crystal & space group & theory & remark & result \\
\hline
B$_5$N$_3$As$_2$ & Imm2 & PET-OMAD-S (machine-learned potential) & - & shear modulus (VRH average) 179.2 GPa; E$_{VRH}$ 423.6 GPa; VRH Poisson's ratio 0.182; v$_L$ (polycrystal) 9.820 km s⁻¹; isotropic aggregate V$_S$ 6.122 km s⁻¹; θ$_D$ from the mean sound velocity 982.4 K \\
zinc nickel oxide Zn$_5$NiO$_6$ & C2/m & PET-OMat-S (machine-learned potential) & - & shear modulus (VRH average) 61.46 GPa; E$_{VRH}$ 164.0 GPa; VRH Poisson's ratio 0.334; v$_L$ (polycrystal) 6.103 km s⁻¹; isotropic aggregate V$_S$ 3.048 km s⁻¹; θ$_D$ from the mean sound velocity 471.4 K \\
Al$_2$S$_2$IBr & Cm & rVV10 & - & shear modulus (VRH average) 8.54 GPa; E$_{VRH}$ 22.04 GPa; VRH Poisson's ratio 0.290 \\
magnesium mercury oxide Mg$_3$HgO$_4$ & Cmmm & SevenNet-l3i5 (machine-learned potential) & - & shear modulus (VRH average) 51.75 GPa; E$_{VRH}$ 139.4 GPa; VRH Poisson's ratio 0.347; v$_L$ (polycrystal) 5.960 km s⁻¹; isotropic aggregate V$_S$ 2.882 km s⁻¹; θ$_D$ from the mean sound velocity 430.5 K \\
scandium gold oxide Sc$_2$AuO$_2$ & I4/mmm & MACE-MPA-0 (machine-learned potential) & doubtful: it relaxed to a cell whose proportions differ from the given one's by over 8% & shear modulus (VRH average) 34.36 GPa; E$_{VRH}$ 89.48 GPa; C$_{11}$ 131.7 GPa; C$_{12}$ 66.60 GPa; C$_{13}$ 48.86 GPa; C$_{33}$ 98.76 GPa \\
Lu$_2$Cu$_2$S$_2$TeSe & Cm & MACE-MPA-0 (machine-learned potential) & - & shear modulus (VRH average) 26.39 GPa; E$_{VRH}$ 67.22 GPa; VRH Poisson's ratio 0.274; v$_L$ (polycrystal) 3.524 km s⁻¹; isotropic aggregate V$_S$ 1.968 km s⁻¹; θ$_D$ from the mean sound velocity 230.1 K \\
Y6AlGaC2 & Fm-3m & MACE-MPA-0 (machine-learned potential) & - & shear modulus (VRH average) 61.90 GPa; E$_{VRH}$ 148.6 GPa; C$_{11}$ 166.8 GPa; C$_{12}$ 40.57 GPa; C$_{44}$ 61.09 GPa; highest zone-center phonon frequency of the computed cell 471.0 1/cm \\
rubidium potassium platinum carbide RbKPtC$_2$ & P3m1 & PET-MAD-S 1.6 (machine-learned potential) & - & shear modulus (VRH average) 18.24 GPa; E$_{VRH}$ 47.84 GPa; C$_{11}$ 47.53 GPa; C$_{12}$ 26.12 GPa; C$_{13}$ 4.54 GPa; C$_{33}$ 292.1 GPa \\
cesium lithium indium fluoride Cs$_2$LiInF$_6$ & P$\bar{3}$m1 & PET-MAD-S 1.6 (machine-learned potential) & - & shear modulus (VRH average) 10.82 GPa; E$_{VRH}$ 28.47 GPa; C$_{11}$ 42.89 GPa; C$_{12}$ 18.02 GPa; C$_{13}$ 10.20 GPa; C$_{33}$ 72.01 GPa \\
copper gallium chloride CuGaCl$_4$ & I$\bar{4}$ & MACE-MPA-0 (machine-learned potential) & doubtful: it relaxed to a cell whose proportions differ from the given one's by over 8% & shear modulus (VRH average) 4.68 GPa; E$_{VRH}$ 11.42 GPa; C$_{11}$ 11.72 GPa; C$_{12}$ 0.78 GPa; C$_{13}$ 6.48 GPa; C$_{33}$ 14.98 GPa \\
Sc$_4$As$_3$S & Cmmm & PET-MAD-S 1.6 (machine-learned potential) & - & shear modulus (VRH average) 58.91 GPa; E$_{VRH}$ 143.7 GPa; VRH Poisson's ratio 0.219; v$_L$ (polycrystal) 5.992 km s⁻¹; isotropic aggregate V$_S$ 3.593 km s⁻¹; θ$_D$ from the mean sound velocity 437.0 K \\
Ag$_2$HgSiTe$_4$ & I$\bar{4}$2m & LDA & - & shear modulus (VRH average) 15.59 GPa; E$_{VRH}$ 42.56 GPa; C$_{11}$ 65.66 GPa; C$_{12}$ 44.89 GPa; C$_{13}$ 47.15 GPa; C$_{33}$ 64.56 GPa \\